Calculated properties

## cubic W (tungsten) (space group Im-3m), randomly distributed In_W substitutional defects, defect-to-lattice-site ratio 3.0:100
DFT (PBEsol) results
typical nearest-neighbor distance d(In–In): 5.36 Å
typical dNN(In→W): 2.78 Å
typical nearest-neighbor distance d(W–W): 2.70 Å

## diamond (Fd-3m) with 1.56% of the C atoms replaced by Ga (2.8×10²¹ cm⁻³), neutral dopants in a periodic supercell, undoped r2SCAN lattice parameters, without SOC
r2SCAN meta-GGA results
remark: not checked against measurements; its carriers are neither clearly free nor bound; the valence band edge is ill-defined
calculated centre of gravity of the impurity band in the band gap above the top of the valence band: 0.23 eV
calculated bottom of the impurity band in the band gap, measured from the valence band maximum: -0.05 eV
calculated high-energy edge of the impurity band in the forbidden gap, measured from the top of the valence band: 0.67 eV
fractional occupation of the impurity band in the band gap: 77 %
percentage gallium character of the dopant-induced band in the gap: 21 %
contribution of the atoms neighboring Ga to the in-gap impurity band: 29 %

## Mg segregated at the Σ9 (114)[1-10] symmetric tilt grain boundary in fcc Cu, energetically preferred site, 1.08 nm² of boundary area per solute atom
r2SCAN meta-GGA results
solute-to-nearest-Cu distance for the Mg solute: 2.61 Å
Q_Bader(Mg solute): 1.59 e
atomic volume of the Mg solute (Voronoi): 13.6 Å^3

## cubic ordered Ga0.75Al0.25P (space group P-43m), Ga-site Rh (Rh_Ga), chemically ordered alloy
r2SCAN with HSE06 band edges results
remark: a charge may not be stable
most positive thermodynamically stable charge state: 2 e
lowest stable net charge: -2 e

## 4H-silicon carbide, Si-site Mg adjacent to O at an interstitial site (Mg_Si–O_i), 4H polytype, charge +1, spin 1/2, on the quasi-cubic site of Si, about C1 symmetry, nucleus: C with 4 Si at 1.87 to 1.90 Å, 2.85 Å from the atom with the most spin
r2SCAN on HSE06 geometries results
∫(ρ↑ − ρ↓) dV over the atom's Voronoi cell: 0.064 electrons

## a free-standing (110) film of 12 cation layers cut from tetragonal (P42/nmc) Hf0.5Zr0.5O2, indexed on a 3.6 × 3.6 × 5.2 Å cell, Hf and Zr in alternate planes, bare
r2SCAN+rVV10 results
remark: not checked against measurements; it may have no barrier to the lower form; only metastable
absolute in-plane polar displacement of the cations with respect to the anions at mid-film: 0.053 Å
magnitude of the out-of-plane cation off-centering relative to the anions at the slab center: 0.000 Å

## anatase polymorph of TiO2 with 3 Ta and 1 Li incorporated substitutionally at Ti sites for every 16 formula units, lowest-energy configuration found, zero stress, space group Pmm2
r2SCAN+rVV10 results
remark: not checked against measurements
max. O displacement from ideal site: 0.25 Å

## Al(111) (clean surface), Al atom (in AlCl2; bonded to 2 Cl, and to 2 Al of the surface) of the adsorbed product of the step AlCl3 → AlCl2* + Cl*, surface concentration Γ = 0.91 nm⁻²
r2SCAN ΔSCF on r2SCAN+rVV10 geometries results
remark: not checked against measurements; the product may have lower forms
work-function-corrected Al 2p3/2 binding energy shift vs. Al with 3 bonded Cl neighbours in AlCl3 vapour (Φ of the adsorbate-free surface added): -5.15 eV
initial-state Al 2p3/2 binding energy shift (vs. Al bound to 3 Cl in gaseous AlCl3, work function of the adsorbate-free surface added): -1.57 eV
final-state (FS) term of the Al 2p3/2 CLS (ref. Al bound to 3 Cl in AlCl3 gas, adsorbate-free surface WF added): -3.58 eV